First-principles data

* L10 NiFe (space group P4/mmm), -0.75% uniaxial strain along [001]: PBE min. optical phonon freq. at Γ (imag. as negative) 204.4 cm^-1
* In2AlN2As (space group P3m1): r2SCAN min. optical phonon freq. at Γ (imag. as negative) 30.88 cm^-1
* trigonal AlInN3Sc (space group P3m1): PBEsol min. optical phonon freq. at Γ (imag. as negative) 131.9 cm^-1, mean high-frequency relative permittivity 8.224, directionally averaged long-wavelength refractive index 2.868, signed birefringence (n_ε − n_ω) -0.004
* orthorhombic Ag3Cu2NiSn2 (space group Amm2): PET-OMat-S (machine-learned potential) min. optical phonon freq. at Γ (imag. as negative) 43.15 cm^-1
* tetragonal Ba2ClF2I (space group P4mm): PBEsol min. optical phonon freq. at Γ (imag. as negative) 61.68 cm^-1, mean high-frequency relative permittivity 3.363
* tetragonal BaO9Sr2Zr3 (space group P4/mmm): PBEsol min. optical phonon freq. at Γ (imag. as negative) -64.17 cm^-1
* α-quartz O2Si (space group P3221): non-SCC DFTB (tight binding) min. optical phonon freq. at Γ (imag. as negative) 110.6 cm^-1
* θ-CuGa2, (001)-plane biaxial strain: -2.25%: MACE-MPA-0 (machine-learned potential) min. optical phonon freq. at Γ (imag. as negative) 72.05 cm^-1
* Si5Ge3 (space group P-43m): r2SCAN min. optical phonon freq. at Γ (imag. as negative) 108.8 cm^-1
* orthorhombic O4SnZr (space group Cmmm): LDA min. optical phonon freq. at Γ (imag. as negative) 112.8 cm^-1, mean high-frequency relative permittivity 4.666, directionally averaged long-wavelength refractive index 2.160
* SnGe3 (space group P-4m2): PET-OMAD-S (machine-learned potential) min. optical phonon freq. at Γ (imag. as negative) 53.94 cm^-1
* orthorhombic GeSi5 (space group Imm2), uniaxial strain ∥ [001]: +3%: revPBE min. optical phonon freq. at Γ (imag. as negative) 119.9 cm^-1
* antifluorite GeMg2 (space group Fm-3m): PET-OMAD-S (machine-learned potential) min. optical phonon freq. at Γ (imag. as negative) 209.8 cm^-1
* trigonal Al2NP (space group P3m1), (0001)-plane biaxial strain: -2%: PBEsol+D3(BJ) min. optical phonon freq. at Γ (imag. as negative) 136.2 cm^-1
* tetragonal AsFe2Li2P (space group P4mm): SevenNet-0 (machine-learned potential) min. optical phonon freq. at Γ (imag. as negative) 148.9 cm^-1
* tetragonal O6Sr2TiZr (space group I4/m): PBEsol min. optical phonon freq. at Γ (imag. as negative) -32.01 cm^-1, mean high-frequency relative permittivity 5.384, directionally averaged long-wavelength refractive index 2.320, signed birefringence (n_ε − n_ω) 0.019
* PbHgSeTe (space group R3m): PBEsol min. optical phonon freq. at Γ (imag. as negative) 52.65 cm^-1
* CaSi6N8 (space group Imm2): PBEsol min. optical phonon freq. at Γ (imag. as negative) -25.52 cm^-1, mean high-frequency relative permittivity 4.633, directionally averaged long-wavelength refractive index 2.152
* cubic Cu2PdSn (space group Fm-3m): SevenNet-l3i5 (machine-learned potential) min. optical phonon freq. at Γ (imag. as negative) 78.64 cm^-1
* Al3P2As (space group P3m1), -1.2% biaxial strain in the (0001) plane: PBEsol min. optical phonon freq. at Γ (imag. as negative) 72.90 cm^-1, mean high-frequency relative permittivity 8.679
* orthorhombic PbS4Ti (space group Cmmm): MACE-MPA-0 (machine-learned potential) min. optical phonon freq. at Γ (imag. as negative) -62.81 cm^-1
* tetragonal O6Pb2SnTi (space group P4/mmm): SevenNet-0 (machine-learned potential) min. optical phonon freq. at Γ (imag. as negative) -208.2 cm^-1
* GeSe, nanosheet: PET-OMAD-S (machine-learned potential) min. optical phonon freq. at Γ (imag. as negative) 32.80 cm^-1
* cubic TiW (space group Pm-3m), (001)-plane biaxial strain: -0.5%: PET-OMAD-S (machine-learned potential) min. optical phonon freq. at Γ (imag. as negative) 262.2 cm^-1
* β-GaSe (space group P63/mmc), -1.5% biaxial strain in the (0001) plane: PBE+D3(BJ) min. optical phonon freq. at Γ (imag. as negative) 18.95 cm^-1
* C15 Al2Sc (space group Fd-3m), (001)-plane biaxial strain: +1.5%: PET-OMat-S (machine-learned potential) min. optical phonon freq. at Γ (imag. as negative) 154.1 cm^-1
* AgCuCl2 (space group P-4m2): PBE+D3(BJ) min. optical phonon freq. at Γ (imag. as negative) -49.22 cm^-1
* Mg3Sb2P4 (space group P-43m), +3.6% biaxial strain in the (001) plane: PBE min. optical phonon freq. at Γ (imag. as negative) 53.30 cm^-1
* hexagonal GaInLu2O6 (space group P-6m2): PBEsol min. optical phonon freq. at Γ (imag. as negative) -73.50 cm^-1, mean high-frequency relative permittivity 4.247
* rhombohedral AlNi (space group R-3m), (0001)-plane biaxial strain: +0.8%: PBE min. optical phonon freq. at Γ (imag. as negative) 191.9 cm^-1
* Mg2HgSeTe2 (space group P3m1), on the lattice of Cd2HgSeTe2: PBEsol min. optical phonon freq. at Γ (imag. as negative) 25.13 cm^-1
* orthorhombic CdHg2Se3 (space group Imm2): PBEsol min. optical phonon freq. at Γ (imag. as negative) 23.76 cm^-1